At the rev-vdW-DF2 level, the Rh_5 cluster supported on bare rutile TiO$_{2}$(110) (putative global minimum, unreacted with the surface) (remark: the same calculation in r2SCAN+rVV10 missed its lab check; depends on the slab's thickness) shows a binding energy per atom against isolated adatoms (positive if bound) of 1.31 eV, an energy to detach one atom as an isolated adatom of 2.07 eV, an energy per atom relative to the bulk metal of 1.96 eV, a binding energy per atom against free atoms (positive if bound) of 4.15 eV and an energy to split into adsorbed clusters of 3 and 2 atoms of 2.60 eV.
According to HSE06+D3(BJ)//r2SCAN+rVV10, Cu_6/1T-PtSe$_{2}$ (monolayer) (putative global minimum, unreacted with the surface) (remark: the same calculation in r2SCAN+rVV10 missed its lab check) has a binding energy per atom against isolated adatoms (positive if bound) of 0.62 eV, a binding energy per atom against free atoms (positive if bound) of 2.38 eV and an energy to split into adsorbed clusters of 4 and 2 atoms of 1.73 eV.
According to HSE06+D3(BJ)//r2SCAN+rVV10, a 4-atom Sn cluster on bare GaN(10-10) (lowest form found, unreacted with the surface) (remark: the same calculation in r2SCAN+rVV10 missed its lab check) has a binding energy per atom against isolated adatoms (positive if bound) of 0.67 eV, a binding energy per atom against free atoms (positive if bound) of 3.61 eV and an energy to split into adsorbed clusters of 2 and 2 atoms of 1.53 eV.
According to rev-vdW-DF2, Re3/H-Si(111), with one H on every top Si atom (putative ground state, reactive adsorption included) (remark: the same calculation in r2SCAN+rVV10 missed its lab check; it reacts with the surface, and a lower structure may well be missing) has a binding energy per atom against isolated adatoms (positive if bound) of 0.76 eV, an energy per atom relative to the bulk metal of 2.69 eV and a binding energy per atom against free atoms (positive if bound) of 5.39 eV.
According to PBEsol, a 3-atom gold nucleus on the clean α-Al$_{2}$O$_{3}$(0001) surface (putative global minimum, unreacted with the surface) (remark: the same calculation in r2SCAN+rVV10 missed its lab check; the flat form isn't level) has a binding energy per atom against isolated adatoms (positive if bound) of 1.27 eV, an energy to detach one atom as an isolated adatom of 1.36 eV, an energy per atom relative to the bulk metal of 1.45 eV and a binding energy per atom against free atoms (positive if bound) of 2.28 eV.
According to r2SCAN+rVV10, a supported Mo_2 cluster on bare WC(0001), W-terminated (putative global minimum, unreacted with the surface) (remark: this method missed its lab check) has a binding energy per atom against isolated adatoms (positive if bound) of 0.10 eV, an energy to detach one atom as an isolated adatom of 0.21 eV, an energy per atom relative to the bulk metal of 1.31 eV and a binding energy per atom against free atoms (positive if bound) of 4.68 eV.
According to rev-vdW-DF2, Sn_3 cluster on α-cristobalite SiO$_{2}$(101) functionalized with F at 4.9 per nm² (putative global minimum, unreacted with the surface) (remark: the same calculation in r2SCAN+rVV10 missed its lab check) has a binding energy per atom against isolated adatoms (positive if bound) of 1.73 eV and an energy to detach one atom as an isolated adatom of 2.82 eV.
At the PBEsol level, a 3-atom Ru cluster on bare β-Si$_{3}$N$_{4}$(0001) (putative global minimum, unreacted with the surface) (remark: the same calculation in r2SCAN+rVV10 missed its lab check; the surface is metastable, as it has a lower form) shows a binding energy per atom against isolated adatoms (positive if bound) of 0.43 eV, an energy to detach one atom as an isolated adatom of 0.77 eV, an energy per atom relative to the bulk metal of 1.21 eV and a binding energy per atom against free atoms (positive if bound) of 6.56 eV.
According to r2SCAN+rVV10, Pd ad-cluster of 6 atoms on Mo(110) (putative global minimum, unreacted with the surface) (remark: this method missed its lab check) has a binding energy per atom against isolated adatoms (positive if bound) of 0.16 eV, an energy to detach one atom as an isolated adatom of 0.21 eV, a binding energy per atom against free atoms (positive if bound) of 4.97 eV, an energy to split into adsorbed clusters of 4 and 2 atoms of 0.32 eV and an energy to split into adsorbed clusters of 3 and 3 atoms of 0.33 eV.
At the RPBE level, a 2-atom Sn cluster on TiN(111), with a full layer of NH in the places of the next N (lowest form found, unreacted with the surface) (remark: the same calculation in r2SCAN+rVV10 missed its lab check; an idealized termination) shows a binding energy per atom against isolated adatoms (positive if bound) of -0.26 eV, an energy to detach one atom as an isolated adatom of -0.52 eV and a binding energy per atom against free atoms (positive if bound) of 1.45 eV.
According to r2SCAN+rVV10, Rh ad-cluster of 2 atoms on Ag(111) (putative global minimum, unreacted with the surface) (remark: this method missed its lab check) has a binding energy per atom against isolated adatoms (positive if bound) of 0.68 eV, an energy to detach one atom as an isolated adatom of 1.35 eV, an energy per atom relative to the bulk metal of 2.33 eV and a binding energy per atom against free atoms (positive if bound) of 3.46 eV.
At the rev-vdW-DF2 level, Mo_6 cluster on 1L-WSe$_{2}$ (putative global minimum, unreacted with the surface) (remark: the same calculation in r2SCAN+rVV10 missed its lab check) shows a binding energy per atom against isolated adatoms (positive if bound) of 3.21 eV, an energy to detach one atom as an isolated adatom of 4.32 eV, an energy per atom relative to the bulk metal of 2.70 eV, a binding energy per atom against free atoms (positive if bound) of 4.06 eV and an energy to split into adsorbed clusters of 3 and 3 atoms of 5.58 eV.
At the r2SCAN+rVV10 level, Au_6 on clean tetragonal W$_{2}$N(001) (β-Mo$_{2}$N structure) (putative global minimum, unreacted with the surface) (remark: this method missed its lab check; the slab's magnetism may be an artefact; the surface is metastable, as it has a lower form; the flat form isn't level) shows a binding energy per atom against isolated adatoms (positive if bound) of -0.05 eV, an energy to detach one atom as an isolated adatom of -0.46 eV, an energy per atom relative to the bulk metal of -0.35 eV, a binding energy per atom against free atoms (positive if bound) of 4.17 eV, an energy to split into adsorbed clusters of 4 and 2 atoms of 0.89 eV and an energy to split into adsorbed clusters of 3 and 3 atoms of 0.68 eV.
At the r2SCAN+rVV10 level, a 3-atom In cluster on monolayer MoS2 (lowest form found, unreacted with the surface) (remark: this method missed its lab check) shows a binding energy per atom against isolated adatoms (positive if bound) of 0.24 eV, an energy to detach one atom as an isolated adatom of 0.54 eV and a binding energy per atom against free atoms (positive if bound) of 1.58 eV.
According to RPBE, Al ad-cluster of 2 atoms on Ti(0001) (putative global minimum, unreacted with the surface) (remark: the same calculation in r2SCAN+rVV10 missed its lab check; the slab's magnetism may be an artefact) has a binding energy per atom against isolated adatoms (positive if bound) of 0.08 eV, an energy to detach one atom as an isolated adatom of 0.17 eV, an energy per atom relative to the bulk metal of -0.18 eV and a binding energy per atom against free atoms (positive if bound) of 3.34 eV.
At the r2SCAN+rVV10 level, a 5-atom Sb cluster on Ta(110) (lowest form found, unreacted with the surface) (remark: this method missed its lab check) shows a binding energy per atom against isolated adatoms (positive if bound) of 0.00 eV, an energy to detach one atom as an isolated adatom of 0.09 eV, a binding energy per atom against free atoms (positive if bound) of 4.73 eV and an energy to split into adsorbed clusters of 3 and 2 atoms of 0.09 eV.